Calculated properties

According to PBE, a (10-10) slab of Pt2Al3 (~11 Å thick, outermost Al replaced by Ga) has a vacuum work function of 4.7 eV.

According to PBE, Ta2NbC3 (001) (Immm) (slab thickness = 4.8 Å) has a vacuum work function of 4.2 eV.

According to PBE, CaMg (11-20) (R-3m) (slab thickness = 3.7 Å) has a vacuum work function of 2.9 eV.

At the r2SCAN+rVV10 level, D0a NbNi3 (100) (slab thickness = 8.4 Å) shows a vacuum work function of 4.9 eV.

At the vdW-DF-C09 level, a (100) slab of Ba2SnPbO6 (~9 Å thick, outermost O replaced by S) shows a vacuum work function of 6.4 eV.

At the PBE level, ordered Mg0.5Zn0.5Se (110) (P4/mmm) (slab thickness = 13.6 Å) (remark: doubtful: the k-mesh, or the interpolation on it, may be too coarse) shows a vacuum work function of 5.0 eV.

At the r2SCAN level, NbWMo (11-20) (P3m1) (slab thickness = 6.7 Å) shows a vacuum work function of 4.7 eV.

At the PBEsol level, GeBi2Se2Te2 (10-11) (R-3m) (slab thickness = 10.7 Å) shows a vacuum work function of 4.6 eV.

At the r2SCAN level, ZrTa2C3 (010) (Immm) (slab thickness = 9.1 Å) shows a vacuum work function of 3.3 eV.

According to PBEsol, the (110) surface of bcc Fe (Im-3m) (9.8 Å film) has a vacuum work function of 5.0 eV. Experiment gives it a work function of 5.05 eV (bcc, single crystal, (110) face).

At the PBE level, the (100) surface of orthorhombic MnP (Pnma) (7.8 Å film) shows a vacuum work function of 4.9 eV.

At the LDA level, the (100) facet of tantalum arsenide (TaAs) (I41md) (slab thickness = 5.1 Å) shows a vacuum work function of 4.9 eV.